Computed values

formula & symmetry & case & functional & remark & A_iso(¹⁷⁷Hf) [MHz] & axial part (A∥ − A_iso)/2 of the ¹⁷⁷Hf hyperfine tensor [MHz] \\
\hline
HfO2 & Pca21 & Al on Hf's site next to N on O's site, charge +3, spin 1/2, on the O site with 3 Hf at a mean 2.10 Å, about C1 symmetry, nucleus: Hf with 7 O at 2.06 to 2.29 Å, 3.08 Å from the atom with the most spin & PBEsol on HSE06 geometries & the electron may be partly the host's own; the isotropic part lacks core polarization & 22.9 & 3.31 \\
HZO & Pc & tungsten-for-hafnium substitution neighboring an aluminum-for-hafnium substitution, polar orthorhombic phase, Hf and Zr in alternate (001) planes, charge -2, spin 3/2, about C1 symmetry, nucleus: Hf with 7 O at 2.03 to 2.27 Å, 3.41 Å from the atom with the most spin & HSE06 & hardly checked against measurements for such a metal; the isotropic part lacks core polarization & 5.17 & 0.21 \\